Computed values

With PBEsol, we obtain for substitutional Cl_O in the a-SiO<sub>2</sub>-based stack between Mo(110) electrodes, O excess 1.8 nm⁻² (interface #1, 2.0 Å from the electrode's outermost atomic layer, first shell of 2 Mo and 1 Si, 8.9×10¹³/cm²) (remark: one site in one model; the defect moves or rebonds away from this site; includes another atom's leaving its site) a Bader electrons gained by the electrode from the defect of -0.57 and a net atomic charge of Cl from Bader analysis of -0.55 e.
Calculations on the point defect Sb<sub>Ga</sub> in monoclinic InGaZnO<sub>4</sub> (space group P2/m, monoclinic) (cation-ordered structure, total magnetic moment 0 μB for q = +2 and 1 μB for q = +1) with HSE06 (remark: one charge is never the lowest (negative U)) yield a ΔQ in the one-dimensional configuration coordinate diagram (+2/+1) of 3.22 amu^½ Å and a max. atomic displacement, +2/+1 of 0.20 Å.
With rev-vdW-DF2//r²SCAN+rVV10, we obtain for the reaction Si-H* + SiH3(NiPr2) → Si-SiH3* + HNiPr2 (ligand exchange on a hydrogen-ended surface) on Si0.5Ge0.5(100)-(2×1), with one H on each dimer atom (1.22 nm² cell) (remark: not checked against measurements; one random arrangement of the alloy; the by-product is still bonded) a reaction energy to the adsorbed product state, referenced to the separated reactants, before desorption of 0.00 eV and a product desorption energy of -0.05 eV.
Calculations on a peroxy linkage formed by self-trapped holes (charge state +2) in an amorphous oxide of Ga and Zn in the atomic ratio 2:1 (charge +2, as a peroxide ion, with O bonded to Ga at 2.00 Å, Zn at 2.21 Å, Zn at 2.23 Å, and O bonded to Zn at 2.04 Å, Ga at 2.05 Å, Zn at 2.34 Å) with r2SCAN (remark: a learned potential made the glass; the holes would rather be in the valence band) yield a bond length d(O-O) of 1.495 Å, a highest defect-mode frequency in the harmonic, fixed-host approximation of 810 cm^-1 and a Bader charge averaged over those O atoms of -0.70 e.
With r²SCAN-D4/SMD//B3LYP-D4 with no outer waters, we obtain for the aqueous conversion of [YF5(H2O)]²⁻ (octahedral, singlet) to [YF5(H2O)2]²⁻ (pentagonal bipyramidal, singlet) (water gained or lost referenced to the liquid) (remark: not checked against measurements) a ΔG° at 25 °C of 8.4 kJ/mol.
With r²SCAN+rVV10, we obtain for a surface Ge atom (bonded to H and 3 Ge; 0.4 Å below the adsorbate-free surface's top heavy atom) beside reacted HBr (split into Br (on Ge) and H (on Ge)) on adsorbate-free Ge(100) with buckled Ge-Ge dimers in a p(2×2) arrangement (at a coverage of 0.78/nm²) (remark: other products may be lower) a d(Ge–H) of 1.54 Å, a shortest Ge–Ge bond length of 2.45 Å and a d<sub>max</sub>(Ge–Ge) of 2.51 Å.
Calculations on gaseous MoCp2H (name: bis(cyclopentadienyl)hydridomolybdenum) with ωB97X-D3(BJ) yield a net Hirshfeld charge on the Mo atom of 0.36 e, a Hirshfeld fragment charge of each Cp of -0.12 e, a Hirshfeld partial charge on the terminal hydrogen bound to the central molybdenum of -0.12 e, a net Hirshfeld spin population at the Mo site of 0.84, a Hirshfeld spin population on each cyclopentadienyl ligand of 0.08 and a Hirshfeld ρ<sub>s</sub> of the terminal H at the central Mo of -0.01.
With r²SCAN+rVV10, we obtain for acetic acid adsorbed on hydroxylated bixbyite Y2O3(111), with 3.1 bridging OH per nm² (intact molecule, surface coverage 0.52 nm^-2) (remark: at best metastable, as a reacted form is lower in r2SCAN+rVV10) a shortest adsorbate–surface O–Y distance of 2.28 Å, a shortest adsorbate–surface C–O distance of 1.42 Å, a largest C-O bond length change upon adsorption of 0.161 Å, a largest Δd(C-C) on adsorption of 0.023 Å and a largest O-H bond length change upon adsorption of -0.006 Å.